| compound | symmetry | system | functional | remark | result |
|---|---|---|---|---|---|
| Mg2SnSiN4 | I-42m | -0.5% uniaxial strain along [001] | r2SCAN | - | V/N 12.0 Å^3/atom |
| W$_{2}$Mo$_{4}$AlGa | P1 | - | r2SCAN+SOC | doubtful: it includes the strain energy of another functional's geometry | ΔE vs. Pmmm order -1.107 meV per atom |